At the r²SCAN level, the (100) surface of Pb3Sn2SeTe4 (space group I4/mmm) (4.5 Å film) shows a CBM depth below vacuum of 3.55 eV.
According to optB88-vdW, a neutral $\mathrm{Bi_{La}}$ center in LaBiO$_{3}$ (space group R-3) (30-atom cell) has a calculated widest band gap in the vicinity of the Fermi level of 2.472 eV and a calculated energy separation between the highest filled and lowest empty states of 2.472 eV.
At the MACE-MPA-0 (machine-learned potential) level, a $\mathrm{Nb_{Ti}}$ center (site 3 of 3) in HfTi$_{3}$Al$_{2}$C$_{2}$ (space group P3m1) (1 in 12) shows an energy of substitution of 0.35 eV.
According to SevenNet-l3i5+D3(BJ) (machine-learned potential), Cs$_{2}$AgCoI$_{4}$Cl$_{2}$ (space group C2/m) has a formation energy per atom of -1.05 eV atom⁻¹.
According to rev-vdW-DF2, a neutral Sb-on-Ga antisite (site 5 of 5) in InGa5P3Sb3 (space group P1) (24-atom cell, from the pure elements) (remark: doubtful: it includes the strain energy of another functional's geometry) has an energy of formation of 1.89 eV.
At the r²SCAN level, a neutral Cd vacancy in LiCd2GaS4 (space group I-42m) (32-atom cell) shows an average outward displacement of the defect's nearest neighbors of -0.022 Å and a greatest distance moved by any host atom of 0.081 Å.
According to rev-vdW-DF2, the (110) surface of Cu4Si (space group I4/m) (7.9 Å film) has a density of electronic states g(E) within roughly 0.2 eV on either side of the Fermi level of 0.338 states/eV per atom.
According to r²SCAN, RuNiCu$_{8}$Al$_{2}$ (space group P3m1) has a density of electronic states g(E) within roughly 0.4 eV on either side of the Fermi level of 0.530 states/eV per atom.
At the PET-OMat-S (machine-learned potential) level, the (100) surface of CrPd8 (space group I4/mmm) (8.2 Å film) (remark: not the ground state) shows a specific surface energy of 1.67 J/m^2.
At the PBEsol level, NiCu5Al4 (space group P3m1) shows a unit-cell parameter a of 2.656 Å and a unit-cell parameter c of 21.16 Å.
According to optB86b-vdW, a neutral $\mathrm{Ni_{Zr}}$ center in ZrNi$_{5}$As (space group P4/mmm) (28-atom cell, from the pure elements) (remark: doubtful: it includes the strain energy of another functional's geometry) has an energy of formation of 1.96 eV.
At the mBEEF level, a neutral Al vacancy (next to 6 Al, 3 Nb and 3 Zr) in Zr3NbAl2C2 (space group P3m1) (32-atom cell) shows a density of electronic states g(E) within roughly 0.4 eV on either side of the Fermi level of 0.453 states/eV per atom.
According to r²SCAN, a $\mathrm{Ni_{Si}}$ center in Hf$_{3}$Si$_{2}$ (space group P4/mbm) (1 in 12) has a density of electronic states g(E) within roughly 0.4 eV on either side of the Fermi level of 0.672 states/eV per atom.
At the PBEsol level, Nb$_{6}$MoRu (space group I4/mmm) shows a lowest zone-center optical phonon frequency (negative if imaginary) of 138.8 cm-1.
According to LDA, a sheet of TeSeF (space group P-1) (1 layer) (remark: doubtful: it includes the strain energy of another functional's geometry) has a formation energy per atom of -0.76 eV atom⁻¹.
According to r²SCAN, a neutral $\mathrm{Rh_{Ge}}$ center in Ba$_{2}$Rh$_{5}$Ge$_{4}$ (space group Fmmm) (33-atom cell) has a density of electronic states g(E) within roughly 0.4 eV on either side of the Fermi level of 0.414 states/eV per atom.
At the HSE06+D3(BJ) level, a $\mathrm{Bi_{Te}}$ center (site 1 of 2) in Pt$_{5}$S$_{2}$Se$_{6}$Te$_{2}$ (space group P1) (1 in 4) shows a density of electronic states g(E) within roughly 0.4 eV on either side of the Fermi level of 0.142 states/eV per atom.
At the PBEsol level, Ti2TaNbC3 (space group R3m) shows a cell volume per atom of 11.7 Å³/atom.
According to r²SCAN, a $\mathrm{Al_{Zn}}$ center in Cs$_{2}$ZnP$_{2}$Se$_{6}$ (space group P-1) (1 in 4) has a total spin magnetic moment of the cell of 1 μ_B and a largest local magnetic moment (spin contribution) of 0.221 μ_B.
At the LDA level, a sheet of ordered HfS$_{1.5}$Se$_{0.5}$ (space group Pm) (1 layer) shows a CBM depth below vacuum of 5.36 eV.
At the PBEsol level, a $\mathrm{Cd_{In}}$ center in HfPdAgIn (space group F-43m) (1 in 8) shows a density of electronic states g(E) within roughly 0.4 eV on either side of the Fermi level of 0.424 states/eV per atom.
At the HSE06 level, Nb substituting for Ta in C15 TaV2 (space group Fd-3m) (1 in 8) shows an energy of substitution of 0.24 eV.
At the r²SCAN level, the Nb$_{8}$Ir(100) surface (space group I4/mmm) (4.8 Å film) shows a density of electronic states g(E) within roughly 0.2 eV on either side of the Fermi level of 1.010 states/eV per atom.
According to PBEsol, Al$_{7}$SiP$_{6}$As$_{2}$ (space group P1) (close pair) (remark: doubtful: the reference from which the result counts may be unsound) has an energy change ΔE on forming the pair from isolated defects of 0.080 eV.